| crystal | case | functional | remark | defect-induced change in the 4f binding energy of one hafnium atom 3.1 Å from the center of the defect (initial-state model, relative to the perfect crystal) [eV] | defect-induced change in the 4f binding energy of one hafnium atom 3.3 Å from the center of the defect (initial-state model, relative to the perfect crystal) [eV] | defect-induced change in the 4f binding energy of one hafnium atom 3.5 Å from the center of the defect (initial-state model, relative to the perfect crystal) [eV] | defect-induced change in the 4f binding energy of one hafnium atom 3.6 Å from the center of the defect (initial-state model, relative to the perfect crystal) [eV] |
|---|---|---|---|---|---|---|---|
| monoclinic hafnium dioxide | N–Ti complex (Nᵢ–Ti_Hf), charge state +1 | DFT (r2SCAN) | such values missed their lab check, which had only other elements | 0.38 | 0.36 | 0.44 | 0.25 |